Computed values

r²SCAN+rVV10 predicts that monofluorosilane in No. 14 has a formation energy per atom of -0.8 eV per atom.
DFT-r2SCAN gives VCuAl in No. 129 a G of 80.8 GPa, a Young modulus of 206 GPa, a Poisson coefficient of 0.27, a density of 5.92 g cm⁻³, a bulk modulus (K) of 152 GPa and a universal anisotropy index (5G_V/G_R + K_V/K_R − 6) of 0.92.
DFT-r2SCAN gives ThNiAl4Si2 in P4/mmm a ħω_p (intraband, unscreened) of 4.64 eV, a minimum unscreened plasma energy over polarizations of 4.12 eV, a ħω of the lowest plasmon of 15.80 eV, a total solar absorptance of an opaque surface of 39 %, a daylight transmittance of a 10 nm film of 17 % and a width of the hyperbolic region of 0.00 eV.
DFT-r2SCAN gives La2Pd4AuP3 in No. 115 a volume-normalised absorption cross-section of a small spherical particle in water over 400–700 nm of 17 μm²/μm³ and a volume-normalised absorption cross-section of a small spherical particle in water over 700–1350 nm of 7.8 μm²/μm³.